{"formula": "the gas-phase ligand exchange CoCl2 + AlH3 → CoHCl + AlH2Cl", "xc": "collision-limit rate theory on CCSD(T)//ωB97X-D3(BJ)", "remark": "not checked against measurements; no saddle was found, and the real rate may be far lower; the pair may be trapped as a complex", "upper bound on log10 k_HPL at 100 °C (k in cm³/molecule/s)": -9.4, "upper bound on log10 k_HPL at 200 °C (k in cm³/molecule/s)": -9.3, "upper bound on log10 k_HPL at 300 °C (k in cm³/molecule/s)": -9.3, "upper bound on log10 k_HPL at 400 °C (k in cm³/molecule/s)": -9.2}
{"formula": "the gas-phase abstraction MoO2I2 + SiH3 → MoO2I + SiH3I", "xc": "collision-limit rate theory on CCSD(T)//ωB97X-D3(BJ)", "remark": "not checked against measurements; no saddle was found, and the real rate may be far lower", "upper bound on log10 k_HPL at 100 °C (k in cm³/molecule/s)": -9.4, "upper bound on log10 k_HPL at 200 °C (k in cm³/molecule/s)": -9.3, "upper bound on log10 k_HPL at 300 °C (k in cm³/molecule/s)": -9.3, "upper bound on log10 k_HPL at 400 °C (k in cm³/molecule/s)": -9.3}
{"formula": "HfF4 + SiH3N(CH3)2 → Hf(N(CH3)2)F3 + SiH3F (ligand exchange, gas phase)", "xc": "collision-limit rate theory on CCSD(T)//ωB97X-D3(BJ)", "remark": "not checked against measurements; no saddle was found, and the real rate may be far lower; a second search found a slower path, over a saddle", "upper bound on log10 k_HPL at 100 °C (k in cm³/molecule/s)": -11.7, "upper bound on log10 k_HPL at 200 °C (k in cm³/molecule/s)": -11.2, "upper bound on log10 k_HPL at 300 °C (k in cm³/molecule/s)": -10.9, "upper bound on log10 k_HPL at 400 °C (k in cm³/molecule/s)": -10.7}
{"formula": "exchange reaction TaBr5(g) + AlCl3(g) → TaBr4Cl(g) + AlBrCl2(g)", "xc": "collision-limit rate theory on ωB97M-V//ωB97X-D3(BJ)", "remark": "not checked against measurements; no saddle was found, and the real rate may be far lower", "upper bound on log10 k_HPL at 100 °C (k in cm³/molecule/s)": -9.7, "upper bound on log10 k_HPL at 200 °C (k in cm³/molecule/s)": -9.6, "upper bound on log10 k_HPL at 300 °C (k in cm³/molecule/s)": -9.6, "upper bound on log10 k_HPL at 400 °C (k in cm³/molecule/s)": -9.6}
{"formula": "exchange reaction Ga(C2H5)3(g) + AlH3(g) → GaH(C2H5)2(g) + AlH2(C2H5)(g)", "xc": "collision theory for hard spheres 5 Å across", "remark": "not checked against measurements; no saddle was found, and the real rate may be far lower", "upper bound on log10 k_HPL at 100 °C (k in cm³/molecule/s)": -9.4, "upper bound on log10 k_HPL at 200 °C (k in cm³/molecule/s)": -9.3, "upper bound on log10 k_HPL at 300 °C (k in cm³/molecule/s)": -9.3, "upper bound on log10 k_HPL at 400 °C (k in cm³/molecule/s)": -9.2}
{"formula": "exchange reaction IrCl3(g) + BH3(g) → IrHCl2(g) + BH2Cl(g)", "xc": "collision theory for hard spheres 5 Å across", "remark": "not checked against measurements; no saddle was found, and the real rate may be far lower; one step's saddle wasn't found in DFT", "upper bound on log10 k_HPL at 100 °C (k in cm³/molecule/s)": -9.2, "upper bound on log10 k_HPL at 200 °C (k in cm³/molecule/s)": -9.2, "upper bound on log10 k_HPL at 300 °C (k in cm³/molecule/s)": -9.1, "upper bound on log10 k_HPL at 400 °C (k in cm³/molecule/s)": -9.1}
{"formula": "the gas-phase ligand exchange MoO2I2 + AlCl3 → MoO2ClI + AlCl2I", "xc": "collision-limit rate theory on ωB97M-V//ωB97X-D3(BJ)", "remark": "not checked against measurements; no saddle was found, and the real rate may be far lower", "upper bound on log10 k_HPL at 100 °C (k in cm³/molecule/s)": -10.5, "upper bound on log10 k_HPL at 200 °C (k in cm³/molecule/s)": -10.2, "upper bound on log10 k_HPL at 300 °C (k in cm³/molecule/s)": -10.0, "upper bound on log10 k_HPL at 400 °C (k in cm³/molecule/s)": -9.9}
{"formula": "exchange reaction Hf(CH3O)4(g) + Al(CH3)3(g) → Hf(CH3O)3(CH3)(g) + Al(CH3O)(CH3)2(g)", "xc": "collision-limit rate theory on r²SCAN-D4//ωB97X-D3(BJ)", "remark": "not checked against measurements; no saddle was found, and the real rate may be far lower; one step's saddle wasn't found in DFT; the pair may be trapped as a complex", "upper bound on log10 k_HPL at 100 °C (k in cm³/molecule/s)": -12.0, "upper bound on log10 k_HPL at 200 °C (k in cm³/molecule/s)": -11.1, "upper bound on log10 k_HPL at 300 °C (k in cm³/molecule/s)": -10.5, "upper bound on log10 k_HPL at 400 °C (k in cm³/molecule/s)": -10.1}
{"formula": "gas-phase formation of Al(NH2NH)(CH3)2 and HCl from Al(CH3)2Cl and N2H4 by protonolysis", "xc": "collision-limit rate theory on PBE0-D3(BJ)//ωB97X-D3(BJ)", "remark": "the same calculation in ωB97M-V missed its lab check on rates; no saddle was found, and the real rate may be far lower; the pair may be trapped as a complex; a second search found a slower path, over a saddle", "upper bound on log10 k_HPL at 100 °C (k in cm³/molecule/s)": -21.1, "upper bound on log10 k_HPL at 200 °C (k in cm³/molecule/s)": -18.8, "upper bound on log10 k_HPL at 300 °C (k in cm³/molecule/s)": -17.2, "upper bound on log10 k_HPL at 400 °C (k in cm³/molecule/s)": -16.1}
{"formula": "formation of Al(SiH3)(CH3)2 from AlH(CH3)2 and SiH2 via gas-phase insertion", "xc": "collision theory for hard spheres 5 Å across", "remark": "not checked against measurements; no saddle was found, and the real rate may be far lower; may be far slower at low pressure", "upper bound on log10 k_HPL at 100 °C (k in cm³/molecule/s)": -9.3, "upper bound on log10 k_HPL at 200 °C (k in cm³/molecule/s)": -9.3, "upper bound on log10 k_HPL at 300 °C (k in cm³/molecule/s)": -9.2, "upper bound on log10 k_HPL at 400 °C (k in cm³/molecule/s)": -9.2}
{"formula": "gas-phase silylation reaction ScBr3 + SiH4 → Sc(SiH3)Br2 + HBr", "xc": "collision-limit rate theory on PBE0-D3(BJ)//ωB97X-D3(BJ)", "remark": "not checked against measurements; no saddle was found, and the real rate may be far lower", "upper bound on log10 k_HPL at 100 °C (k in cm³/molecule/s)": -38.1, "upper bound on log10 k_HPL at 200 °C (k in cm³/molecule/s)": -31.7, "upper bound on log10 k_HPL at 300 °C (k in cm³/molecule/s)": -27.5, "upper bound on log10 k_HPL at 400 °C (k in cm³/molecule/s)": -24.6}
{"formula": "the gas-phase protolysis MoO2F2 + HCOOH → MoO2(HCOO)F + HF", "xc": "collision-limit rate theory on r²SCAN-D4//ωB97X-D3(BJ)", "remark": "the same calculation in ωB97M-V missed its lab check on rates; no saddle was found, and the real rate may be far lower; a second search found a slower path, over a saddle", "upper bound on log10 k_HPL at 100 °C (k in cm³/molecule/s)": -13.3, "upper bound on log10 k_HPL at 200 °C (k in cm³/molecule/s)": -12.7, "upper bound on log10 k_HPL at 300 °C (k in cm³/molecule/s)": -12.3, "upper bound on log10 k_HPL at 400 °C (k in cm³/molecule/s)": -12.0}
{"formula": "exchange reaction NbBr5(g) + AlCl3(g) → NbBr4Cl(g) + AlBrCl2(g)", "xc": "collision-limit rate theory on ωB97M-V//ωB97X-D3(BJ)", "remark": "not checked against measurements; no saddle was found, and the real rate may be far lower", "upper bound on log10 k_HPL at 100 °C (k in cm³/molecule/s)": -9.7, "upper bound on log10 k_HPL at 200 °C (k in cm³/molecule/s)": -9.7, "upper bound on log10 k_HPL at 300 °C (k in cm³/molecule/s)": -9.6, "upper bound on log10 k_HPL at 400 °C (k in cm³/molecule/s)": -9.6}
{"formula": "exchange reaction HfF4(g) + Al(CH3)3(g) → Hf(CH3)F3(g) + Al(CH3)2F(g)", "xc": "collision-limit rate theory on PBE0-D3(BJ)//ωB97X-D3(BJ)", "remark": "not checked against measurements; no saddle was found, and the real rate may be far lower; the pair may be trapped as a complex", "upper bound on log10 k_HPL at 100 °C (k in cm³/molecule/s)": -10.2, "upper bound on log10 k_HPL at 200 °C (k in cm³/molecule/s)": -9.9, "upper bound on log10 k_HPL at 300 °C (k in cm³/molecule/s)": -9.7, "upper bound on log10 k_HPL at 400 °C (k in cm³/molecule/s)": -9.6}
{"formula": "exchange reaction TiBr4(g) + AlH3(g) → TiHBr3(g) + AlH2Br(g)", "xc": "collision-limit rate theory on r²SCAN-D4//ωB97X-D3(BJ)", "remark": "not checked against measurements; no saddle was found, and the real rate may be far lower", "upper bound on log10 k_HPL at 100 °C (k in cm³/molecule/s)": -11.0, "upper bound on log10 k_HPL at 200 °C (k in cm³/molecule/s)": -10.3, "upper bound on log10 k_HPL at 300 °C (k in cm³/molecule/s)": -9.8, "upper bound on log10 k_HPL at 400 °C (k in cm³/molecule/s)": -9.6}
{"formula": "exchange reaction YCl3(g) + Al(CH3)3(g) → Y(CH3)Cl2(g) + Al(CH3)2Cl(g)", "xc": "collision-limit rate theory on ωB97M-V//ωB97X-D3(BJ)", "remark": "not checked against measurements; no saddle was found, and the real rate may be far lower; the pair may be trapped as a complex", "upper bound on log10 k_HPL at 100 °C (k in cm³/molecule/s)": -16.8, "upper bound on log10 k_HPL at 200 °C (k in cm³/molecule/s)": -14.9, "upper bound on log10 k_HPL at 300 °C (k in cm³/molecule/s)": -13.6, "upper bound on log10 k_HPL at 400 °C (k in cm³/molecule/s)": -12.7}
{"formula": "gas-phase ligand exchange ZnCl2 + SiH3N(CH3)2 → Zn(N(CH3)2)Cl + SiH3Cl", "xc": "collision-limit rate theory on PW6B95-D3(BJ)//ωB97X-D3(BJ)", "remark": "not checked against measurements; no saddle was found, and the real rate may be far lower", "upper bound on log10 k_HPL at 100 °C (k in cm³/molecule/s)": -19.5, "upper bound on log10 k_HPL at 200 °C (k in cm³/molecule/s)": -17.3, "upper bound on log10 k_HPL at 300 °C (k in cm³/molecule/s)": -15.9, "upper bound on log10 k_HPL at 400 °C (k in cm³/molecule/s)": -14.9}
{"formula": "gas-phase oxidative addition IrCp + H2 → IrH2Cp", "xc": "collision theory for hard spheres 5 Å across", "remark": "not checked against measurements; no saddle was found, and the real rate may be far lower; needs a change of spin, so may be far slower; may be far slower at low pressure", "upper limit of log10 of the reaction rate constant in cm³ per molecule per second (S = 0 pathway, 100 °C, P → ∞)": -8.8, "upper limit of log10 of the reaction rate constant in cm³ per molecule per second (S = 0 pathway, 200 °C, P → ∞)": -8.8, "upper limit of log10 of the reaction rate constant in cm³ per molecule per second (S = 0 pathway, 300 °C, P → ∞)": -8.7, "upper limit of log10 of the reaction rate constant in cm³ per molecule per second (S = 0 pathway, 400 °C, P → ∞)": -8.7}
{"formula": "the gas-phase insertion MoCl4 + SiF2 → Mo(SiClF2)Cl3", "xc": "collision theory for hard spheres 5 Å across", "remark": "not checked against measurements; no saddle was found, and the real rate may be far lower; may be far slower at low pressure", "upper bound on log10 k_HPL at 100 °C (k in cm³/molecule/s)": -9.5, "upper bound on log10 k_HPL at 200 °C (k in cm³/molecule/s)": -9.5, "upper bound on log10 k_HPL at 300 °C (k in cm³/molecule/s)": -9.4, "upper bound on log10 k_HPL at 400 °C (k in cm³/molecule/s)": -9.4}
{"formula": "formation of Nb(SiCl3)Cl4 from NbCl5 and SiCl2 via gas-phase insertion", "xc": "collision theory for hard spheres 5 Å across", "remark": "not checked against measurements; no saddle was found, and the real rate may be far lower; may be far slower at low pressure", "upper bound on log10 k_HPL at 100 °C (k in cm³/molecule/s)": -9.6, "upper bound on log10 k_HPL at 200 °C (k in cm³/molecule/s)": -9.5, "upper bound on log10 k_HPL at 300 °C (k in cm³/molecule/s)": -9.5, "upper bound on log10 k_HPL at 400 °C (k in cm³/molecule/s)": -9.5}
{"formula": "exchange reaction Al(CH3)2Cl(g) + Zn(C2H5)2(g) → Al(C2H5)(CH3)Cl(g) + Zn(C2H5)(CH3)(g)", "xc": "collision-limit rate theory on PW6B95-D3(BJ)//ωB97X-D3(BJ)", "remark": "not checked against measurements; no saddle was found, and the real rate may be far lower", "upper bound on log10 k_HPL at 100 °C (k in cm³/molecule/s)": -9.6, "upper bound on log10 k_HPL at 200 °C (k in cm³/molecule/s)": -9.6, "upper bound on log10 k_HPL at 300 °C (k in cm³/molecule/s)": -9.5, "upper bound on log10 k_HPL at 400 °C (k in cm³/molecule/s)": -9.5}
{"formula": "gas-phase formation of Ni(CH3O)Cl and HCl from NiCl2 and CH3OH by protonolysis", "xc": "collision-limit rate theory on PW6B95-D3(BJ)//ωB97X-D3(BJ)", "remark": "the same calculation in ωB97M-V missed its lab check on rates; no saddle was found, and the real rate may be far lower", "upper bound on log10 k_HPL at 100 °C (k in cm³/molecule/s)": -16.1, "upper bound on log10 k_HPL at 200 °C (k in cm³/molecule/s)": -14.6, "upper bound on log10 k_HPL at 300 °C (k in cm³/molecule/s)": -13.5, "upper bound on log10 k_HPL at 400 °C (k in cm³/molecule/s)": -12.8}
{"formula": "gas-phase ligand exchange Al(CH3CH(CH3)O)(CH3)2 + Zn(C2H5)2 → Al(CH3CH(CH3)O)(C2H5)(CH3) + Zn(C2H5)(CH3)", "xc": "collision-limit rate theory on r²SCAN-D4//ωB97X-D3(BJ)", "remark": "not checked against measurements; no saddle was found, and the real rate may be far lower", "upper bound on log10 k_HPL at 100 °C (k in cm³/molecule/s)": -9.8, "upper bound on log10 k_HPL at 200 °C (k in cm³/molecule/s)": -9.8, "upper bound on log10 k_HPL at 300 °C (k in cm³/molecule/s)": -9.8, "upper bound on log10 k_HPL at 400 °C (k in cm³/molecule/s)": -9.7}
{"formula": "formation of Sc(SiCl3)Cl2 from ScCl3 and SiCl2 via gas-phase insertion", "xc": "collision-limit rate theory on ωB97M-V//ωB97X-D3(BJ)", "remark": "this method missed its lab check on rates; no saddle was found, and the real rate may be far lower; may be far slower at low pressure", "upper bound on log10 k_HPL at 100 °C (k in cm³/molecule/s)": -9.5, "upper bound on log10 k_HPL at 200 °C (k in cm³/molecule/s)": -9.5, "upper bound on log10 k_HPL at 300 °C (k in cm³/molecule/s)": -9.5, "upper bound on log10 k_HPL at 400 °C (k in cm³/molecule/s)": -9.5}